Simulation summary

Within r2SCAN + Boltzmann transport with a constant mean free path, cubic AuLi2Sb (F-43m) (r2SCAN lattice parameters and atomic positions) (remark: this method missed its lab check; the lattice has imaginary phonons at 295 K in one or more functionals; the bands' parts of the mean Hall coefficient nearly cancel, so unequal scattering could change even its sign) is found to have an ordinary weak-field Hall coefficient at 295 K (negative if electron-like) of -43.8 ×10⁻¹⁰ m³/C.